Simulation summary

[r2SCAN+rVV10] cubic LiIrIn₂ (No. 225): bulk modulus B0 = 123 GPa
[r2SCAN+rVV10] tetragonal Li₂BaSnS₄ (No. 121): bulk modulus B0 = 42 GPa